DFT results

r²SCAN gives vacancy-mediated migration of vanadium in Si2Ti (Cmcm, no. 63) (replacing titanium, paired with a titanium vacancy, with a < c < b) (remark: not checked against measurements) an E_b(solute–vacancy), with E_b > 0 for attraction of 0.13 eV.